DFT results

Formula  Space group  Case  Theory  Remark  Result
MoOCl4 adsorbed on the clean anatase TiO2(101) surface  -  adsorbed without dissociation, 0.86/nm²  RPBE-D3//r2SCAN+rVV10  not checked against measurements; partly dissociated, with a bond stretched by over 18%; at best metastable, as a reacted form is lower in r2SCAN+rVV10  E_slab+ads − E_slab − E_ads,free -1.45 eV
Ir(111) bearing 3.9 terrace Br per nm²  -  etch step *IrBr2 + *Br → IrBr3(g) (the Ir is an adatom, and takes Br from the terrace), periodic surface cell, 1.02 nm² in area  r2SCAN+rVV10  not checked against measurements; a structure isn't fully relaxed  energy of reaction forming the adsorbed product, lowest-energy structure found -0.08 eV
SnI3⁻ + I dissociation channel of electron attachment to an isolated SnI4 molecule  -  -  CCSD(T)//ωB97X-D3(BJ)  not checked against measurements  0 K thermochemical limit for the reaction -1.67 eV
a-In–Ga–Zn–O with cation ratio In:Ga:Zn = 2:1:2  -  O atom (bonded to 2 In, 1 Ga and 1 Zn; 2.57 Å from the defect) at interstitial H (charge -1; as H on metal; nearest metals Zn at 1.6 Å, Ga at 1.8 Å, In at 3.0 Å, Zn at 3.5 Å and In at 3.5 Å)  r2SCAN  not checked against measurements; a learned potential made the glass; usually not the lowest form at this charge; includes a lasting rearrangement of the glass; without the cell's charged background, about 0.2 eV higher per unit of positive charge; with the core hole its sign may differ  O 1s XPS binding energy shift (initial-state approximation) referenced to the mean of all O sites in the defect-free film -0.08 eV; defect-induced initial-state shift in the O 1s binding energy of the same atom 0.17 eV
unsupported (001) nanosheet comprising 6 cationic layers of orthorhombic Pca21-HfO2  -  polar c axis, 1×2 cell, 2 OH⁻ on the P+ face, 2 H⁺ on the P− face and 1 Ti_Hf per 52 Å², Ti in the P− surface cation layer  LDA on r2SCAN+rVV10 geometries  the same calculation in r2SCAN+rVV10 missed its lab check  E_seg (vs. middle of the film, negative = favorable) -0.593 eV per Ti
zinc-blende indium(III) phosphide  F-43m, No. 216  substitutional lead on the indium site (Pb_In), q = +1, n_def = 1 × 10²⁰ cm⁻³, no scattering by free carriers  HSE06 (partly with r2SCAN force constants) + T-matrix and Boltzmann transport  the same calculation in r2SCAN missed its lab check on dopants that give free carriers; the defect's scattering is probably a little low  κ_L (300 K, boundary MFP 20 nm) 4.17 W/m-K; κ_L (300 K, boundary MFP 100 nm) 9.71 W/m-K; κ_L (300 K, boundary MFP 1000 nm) 19.4 W/m-K
AlN(0001) with 75% NH2 and 25% NH3 on the top-layer Al sites  -  surface N atom (bonded to 2 H, N and Al; donating 2 H bonds to N; level with the adsorbate-free surface's top heavy atom) beside reacted F2 (split into HF (with H from the slab, with no bond to the surface) and F (on Al)), surface coverage 1.00 nm⁻²  PBEsol ΔSCF on r2SCAN+rVV10 geometries  its lab check passed, but had no case like this; the slab has an unscreened polarization field; the slab's own field lowers the top's lines by roughly 0.55 eV against the substrate's; other products may be lower  N 1s binding energy (referenced to the vacuum level of the adsorbate-free surface, calibrated to one measured line) 404.17 eV; N 1s binding energy shift relative to the substrate peak 3.33 eV
SiBr3Cl adsorbate on NbSi2(10-12), Si-terminated  -  -  RPBE//rev-vdW-DF2  the same calculation in rev-vdW-DF2 missed its lab check  chemisorption or physisorption energy (negative if bound) 0.26 eV; formation energy w.r.t. HCl(g) + SiH4(g) + HBr(g) + H2(g) -2.39 eV